Ta₃B₂ [No. 65] | r2SCAN meta-GGA | ρ_calc 14.79 g cm⁻³ | cohesive energy (E_coh) 7.96 eV atom⁻¹ | DOS at the Fermi level 0.284 per eV per atom [measured: Ta3B2 (D5a, tetragonal, P4/mbm): density = 15.01 g/cm³]
Y8AuP3S4 [R-3m] | r2SCAN meta-GGA | ρ_calc 5.23 g cm⁻³ | formation energy with respect to competing phases 46 meV atom⁻¹ | cohesive energy (E_coh) 5.61 eV atom⁻¹ | DOS at the Fermi level 0.42 per eV per atom
Hf4Pd5Sn4 [P-43m] | r2SCAN meta-GGA | ρ_calc 10.93 g cm⁻³ | formation energy with respect to competing phases 65 meV atom⁻¹ | cohesive energy (E_coh) 5.24 eV atom⁻¹ | DOS at the Fermi level 0.23 per eV per atom
TaTiO₄ [No. 13] | r2SCAN meta-GGA | ρ_calc 7.23 g cm⁻³ | cohesive energy (E_coh) 7.14 eV atom⁻¹ | DOS at the Fermi level 0.037 per eV per atom
CuSc₂N [No. 107] | r2SCAN meta-GGA | ρ_calc 4.92 g cm⁻³ | formation energy with respect to competing phases 23 meV atom⁻¹ | cohesive energy (E_coh) 5.39 eV atom⁻¹ | DOS at the Fermi level 0.34 per eV per atom
3R-TiLiS₂ [No. 166] | r2SCAN meta-GGA | ρ_calc 3.04 g cm⁻³ | formation energy with respect to competing phases 7 meV atom⁻¹ | cohesive energy (E_coh) 4.67 eV atom⁻¹ | DOS at the Fermi level 0.24 per eV per atom
Al₃Ga₃SrBa₃O₁₂Te [No. 1] | r2SCAN meta-GGA | ρ_calc 4.07 g cm⁻³ | formation energy with respect to competing phases 22 meV atom⁻¹ | cohesive energy (E_coh) 5.57 eV atom⁻¹
TaHfP₂ [No. 44] | r2SCAN meta-GGA | ρ_calc 10.36 g cm⁻³ | formation energy with respect to competing phases 136 meV atom⁻¹ | cohesive energy (E_coh) 6.37 eV atom⁻¹ | DOS at the Fermi level 0.52 per eV per atom